Simulation summary

GGA-PBEsol gives In₂PdTe₃ (space group Immm, no. 71) an atomic volume of 26 Å^3/atom. r2SCAN+rVV10 predicts that TlTe₂ (space group C2/c, no. 15) has an atomic volume of 37 Å^3/atom. r²SCAN gives Ge3P2 (space group C2/m) an atomic volume of 24 Å^3/atom. r²SCAN predicts that TiSc₂N₃ (space group Immm, no. 71) has an atomic volume of 11 Å^3/atom.